At the MACE-MPA-0 (machine-learned potential) level, In₂AuSb (F4̄3m) shows a volume of 25.1 A^3/atom.
At the MACE-MPA-0 (machine-learned potential) level, Ga2Al3P2As3 (R3m) shows a min. optical phonon freq. at Γ (imag. as negative) of 50.01 1/cm.